| Crystal | Space group | System | Functional | Result |
|---|---|---|---|---|
| MgCd$_{2}$Mn$_{3}$Te$_{6}$ | No. 123 | pressurized to 3 GPa | GGA-PBEsol | lattice parameter along the a axis 4.039 Å; c-axis lattice parameter 17.29 Å; density 6.944 g/cm3; mean nearest-neighbour distance 2.845 Å; shortest Cd–X distance (X in the first shell) 2.856 Å; longest Cd bond length in the first coordination shell 2.935 Å |
| Mo$_{5}$CrN$_{6}$ | No. 12 | - | GGA-PBEsol | lattice parameter along the a axis 14.60 Å; unit-cell parameter b 2.812 Å; c-axis lattice parameter 5.559 Å; density 8.962 g/cm3; mean nearest-neighbour distance 2.107 Å; interaxial angle β in the conventional cell 90.00 ° |
| CoPtNi$_{2}$ | No. 10 | - | GGA-PBEsol | lattice parameter along the a axis 4.376 Å; unit-cell parameter b 2.592 Å; c-axis lattice parameter 4.390 Å; density 13.11 g/cm3; mean nearest-neighbour distance 2.542 Å; interaxial angle β in the conventional cell 109.1 ° |
| MgCdZn2O4 | P3m1 | +1.5% uniaxial strain along [11-20] | GGA-PBEsol | lattice parameter along the a axis 3.312 Å; c-axis lattice parameter 10.77 Å; density 5.322 g/cm3; mean nearest-neighbour distance 1.992 Å; shortest O–X distance (X in the first shell) 1.953 Å; longest O bond length in the first coordination shell 2.219 Å |